## free-standing TiO2 in the rutile structure (P42/mnm, (110) slab, thickness = 6 cation layers), 2×1 lateral cell (38 Å²), no adsorbates, 1 substitutional Hf at Ti sites, dopants in the film centre
PBEsol on r2SCAN+rVV10 geometries results
remark: not checked against measurements
solution energy (taking up monoclinic HfO2 and giving off rutile TiO2): 0.556 eV per Hf
doping-induced change in vacuum-level offset (absolute value): 0.21 eV